| Formula | Case | Functional | Remark | NQCC C_Q for ¹⁷O [MHz] |
|---|---|---|---|---|
| amorphous InGaZnO4 | O atom (bonded to 1 In and 2 Ga; 2.77 Å from the defect) at an O vacancy holding two H (charge 0; as two H on metals; the missing O was bonded to 1 In, 1 Ga and 1 Zn; nearest metals Ga at 1.8 Å, Zn at 2.2 Å, In at 2.3 Å, Zn at 2.8 Å and Ga at 3.6 Å) | HSE06 on r2SCAN geometries | such values missed their lab check; a learned potential made the glass; includes a lasting rearrangement of the glass | 5.01 |